With RPBE, we obtain for Mn3Co2IrGe6 in Cmmm (remark: doubtful: it includes the strain energy of another functional's geometry) an alloy formation enthalpy from the P6/mmm parent compounds MnCoGe₂ and MnIrGe₂ of -19.64 meV atom⁻¹.